{"formula": "YPb2", "sg": "Cmcm", "case": "+1.5% biaxial strain in the (100) plane", "xc": "r2SCAN", "lowest optical phonon frequency at Γ (imaginary shown as negative) [cm⁻¹]": 29.02}
{"formula": "MoV2S6", "sg": "R-3", "case": "+2.4% uniaxial strain along [11-20]", "xc": "rVV10", "lowest optical phonon frequency at Γ (imaginary shown as negative) [cm⁻¹]": -70.53}
{"formula": "ScIn2S4Br", "sg": "C2/m, no. 12", "xc": "PBEsol", "lowest optical phonon frequency at Γ (imaginary shown as negative) [cm⁻¹]": -111.8}
{"formula": "GaBiSe", "sg": "P2_1/m, no. 11", "case": "lattice parameters set to AlBiSe values", "xc": "r2SCAN+D3(BJ)", "lowest optical phonon frequency at Γ (imaginary shown as negative) [cm⁻¹]": 42.95}
{"formula": "WSi", "sg": "P4/nmm, no. 129", "xc": "LDA", "lowest optical phonon frequency at Γ (imaginary shown as negative) [cm⁻¹]": 171.5}
{"formula": "As4Se3", "sg": "R-3m, no. 166", "xc": "rev-vdW-DF2", "lowest optical phonon frequency at Γ (imaginary shown as negative) [cm⁻¹]": 36.87}
{"formula": "Ar", "sg": "Pm-3n, no. 223", "xc": "vdW-DF2", "remark": "doubtful: the pseudopotential, basis or grid may have caused an error", "lowest optical phonon frequency at Γ (imaginary shown as negative) [cm⁻¹]": -56.67}
{"formula": "Cd5HgSe4Te2", "sg": "P3m1, no. 156", "case": "uniaxial [11-20] strain of +4.5%, laterally clamped", "xc": "Stillinger-Weber (force field)", "lowest optical phonon frequency at Γ (imaginary shown as negative) [cm⁻¹]": 26.50}
{"formula": "Pd4ZnCuAl2", "sg": "Cmmm, no. 65", "xc": "r2SCAN", "lowest optical phonon frequency at Γ (imaginary shown as negative) [cm⁻¹]": 18.89}
{"formula": "MgSnO3", "sg": "P2_1/m, no. 11", "xc": "HSE06+D3", "lowest optical phonon frequency at Γ (imaginary shown as negative) [cm⁻¹]": 89.50}
{"formula": "Rb2CdF2Cl2", "sg": "I4/mmm, no. 139", "xc": "PBEsol", "lowest optical phonon frequency at Γ (imaginary shown as negative) [cm⁻¹]": 52.29, "average high-frequency dielectric constant": 2.686, "isotropically averaged refractive index n(λ → ∞)": 1.639, "double refraction (n_e − n_o)": 0.051}
{"formula": "AgNaCdSiS4", "sg": "I-4, no. 82", "xc": "PBEsol", "lowest optical phonon frequency at Γ (imaginary shown as negative) [cm⁻¹]": 43.54, "average high-frequency dielectric constant": 5.518, "isotropically averaged refractive index n(λ → ∞)": 2.349, "double refraction (n_e − n_o)": -0.017}
{"formula": "ordered In0.25Al0.75Sb0.5P0.5", "sg": "P3m1, no. 156", "case": "under uniaxial strain of +1.5% in the [1-100] direction", "xc": "LDA", "lowest optical phonon frequency at Γ (imaginary shown as negative) [cm⁻¹]": 38.77}
{"formula": "ScMg2Sb", "sg": "P4/mmm, no. 123", "xc": "PBEsol", "lowest optical phonon frequency at Γ (imaginary shown as negative) [cm⁻¹]": 131.6, "ρ_ab (phonon-limited, 300 K) [micro-ohm cm]": 18.77, "phonon-induced electrical resistivity in the c direction at room temperature [micro-ohm cm]": 22.05, "electron-phonon interaction constant lambda": 0.442, "electron MFP at room temperature [nm]": 6.056}
{"formula": "ordered Cd0.25Zn0.75Se0.75Te0.25", "sg": "Cm, no. 8", "xc": "HSE06", "lowest optical phonon frequency at Γ (imaginary shown as negative) [cm⁻¹]": 35.64}
{"formula": "RhPtCu4", "sg": "P4/mmm, no. 123", "xc": "PET-OMAD-S (machine-learned potential)", "lowest optical phonon frequency at Γ (imaginary shown as negative) [cm⁻¹]": 75.85}